Within PET-OMAD-S (machine-learned potential), Sc3Ir2Zn (P4/mmm) is found to have a ΔHf of -0.8 eV atom⁻¹. Within DFT (PBEsol), LaIrSn3 intermetallic (I4mm, No. 107) (remark: without LO-TO splitting) is found to have an ω_max(Γ) of 222 1/cm. Within SCAN, PbSnSeTe (R3m, No. 160) is found to have a calculated energy gap of 0.2 eV. magnesium zinc hafnium oxide (MgZnHfO4) (Imma, No. 74) was studied in DFT (PBEsol), where its ΔHf equals -2.7 eV atom⁻¹. Within r²SCAN+SOC, tetragonal diplatinum silicide (-2% uniaxial strain along [001]) is found to have an electronic density of states near the Fermi level (within about 0.2 eV) of 0.311 states/eV per atom, a Fermi-surface average of vF of 7.948 10⁵ m/s, a strain-induced change in total energy of 3.597 meV atom⁻¹ and an axial stress under uniaxial loading (tensile positive) of -2.996 GPa. Within hybrid DFT (HSE06), Ti2Ni2Cu2InAl (P-4m2, No. 115) is found to have a calculated energy gap of 0.0 eV. Within PBEsol+U, Eu2Ag2Al intermetallic (Immm, No. 71) is found to have an electronic density of states near the Fermi level (within about 0.2 eV) of 0.568 states/eV per atom, a DOS spin polarization near EF of -3.77 % and a maximum atom-resolved spin moment of 6.762 μB. rhodium zinc boride (Rh2ZnB2) (I4/mmm, No. 139) was studied in hybrid DFT (HSE06), where its electronic density of states near the Fermi level (within about 0.2 eV) equals 0.156 states/eV per atom. HfZr2Ni intermetallic (P4/mmm, No. 123) was studied in DFT (PBEsol), where its electronic density of states near the Fermi level (within about 0.2 eV) equals 0.850 states/eV per atom, its Fermi-surface average of vF equals 3.266 10⁵ m/s, its G_VRH equals 50.75 GPa, its polycrystalline Young's modulus (Hill) equals 134.0 GPa, its elastic modulus C11 equals 208.3 GPa and its elastic modulus C12 equals 75.53 GPa. Within DFT (r2SCAN), calcium gallium telluride (CaGa2Te4) (Cccm, No. 66) is found to have a calculated energy gap of 0.6 eV. CaCuO2 (P4/mmm) was studied in MS-PBEl, where its atomic volume equals 12 Å^3/atom. TaCuSn intermetallic (P6_3/mmc, No. 194) was studied in DFT (LDA), where its electronic density of states near the Fermi level (within about 0.2 eV) equals 0.838 states/eV per atom.